La2Pt4ZnSb3 [P-4m2] | r²SCAN | mass density: 11.3 g/cm^3
CaFeSbO5 [C2/c, no. 15] | r2SCAN+U (remark: elastically unstable) | mass density: 4.73 g/cm^3